Calculated properties

## Sc4InAl, (11-20) film, about 7 Å thick
vdW-DF3-opt2 results
density of states N(E) averaged over approximately E_F ± 0.2 eV: 1.399 states/eV per atom

## TiW2 (space group I4/mmm), (001) surface, 4.7 Å film
WC results
work function φ: 3.82 eV

## K4PdAs2 (11-20) (space group R-3m), film 8.3 angstroms in thickness
DFT-r2SCAN results
mean nearest-neighbour distance: 2.880 Å
separation of the film's two opposite outermost atomic planes: 5.431 Å
separation of the closest pair of atoms: 2.333 Å

## titanite-type CaGe2O5 (space group C2/c)
DD-RSH-CAM results
calculated maximum bandgap in the neighbourhood of the Fermi energy: 6.503 eV
calculated E_LUMO − E_HOMO: 6.503 eV

## LaPtNi4 (space group Cmmm)
DFT-r2SCAN results
cell length a: 4.903 Å
unit-cell parameter b: 9.095 Å
lattice parameter c: 4.004 Å
density: 10.58 g/cm3
mean nearest-neighbour distance: 2.526 Å
mean interatomic distance between nickel and its 8 nearest neighbouring atoms: 2.509 Å

## Hg3SSe2 (010) (space group Cc), film 19.3 angstroms in thickness
DFT-PBEsol results
IP: 5.28 eV

## BaAu3Ge (space group C2/m), Ag substituting for Au (4-fold site), 1 in 18
DFT-HSE06 results
density of states N(E) averaged over approximately E_F ± 0.4 eV: 0.337 states/eV per atom

## Hf2InTe4 (space group P2/m)
HSEsol results
density of states N(E) averaged over approximately E_F ± 0.4 eV: 0.346 states/eV per atom

## TaNb2WSe8 (space group Pmm2), neutral O_i, 24 atoms per supercell, pure elements as reference
rVV10 results
defect formation enthalpy ΔH_f: -1.66 eV

## HgI2 (space group I41/amd)
PBEsol+D3(BJ) results
calculated E_g: 1.25 eV
lab value: HgI2 (red tetragonal, P42/nmc): band gap 2.1 eV (300 K)

## Y4CoPd (001) (space group C2/c), film 7.6 angstroms in thickness
DFT (LDA) results
remark: doubtful: it includes the strain energy of another functional's geometry
surface formation energy: 1.24 J/m²

## TiPdIn (space group P-62m)
vdW-DF results
density of states N(E) averaged over approximately E_F ± 0.2 eV: 0.725 states/eV per atom
spin polarisation of the electronic states near the Fermi level: -12.43 %
maximum site-projected spin moment: 0.192 Bohr magnetons

## Co2NiCu2 (10-11) (space group R-3m), film 8.5 angstroms in thickness
DFT-r2SCAN results
magnetic moment per atom: 0.89 μ_B/atom

## MgCd3Se3Te (space group P3m1)
DFT-PBEsol results
hole effective mass m_h* harmonically averaged over directions: 0.218 mₑ
Hill shear modulus: 14.04 GPa
Young's modulus (Voigt–Reuss–Hill average): 38.29 GPa
C11: 67.84 GPa
C12: 39.87 GPa

## NaLiSeO4 (100) (space group I-4), film 7.9 angstroms in thickness
DFT-HSE06 results
surface formation energy: 0.31 J/m²

## Co4Al2SiGe3 (space group Cm)
DFT-r2SCAN results
mean interatomic distance between silicon and its 11 nearest neighbouring atoms: 2.582 Å
mean interatomic distance between germanium and its 11 nearest neighbouring atoms: 2.613 Å